- Sc6SnSe5 in C2/m, neutral point defect Sn_Se (site 1 of 3), supercell of 36 atoms: BEEF-vdW density of states within about 0.4 eV of the Fermi level 0.518 states/eV per atom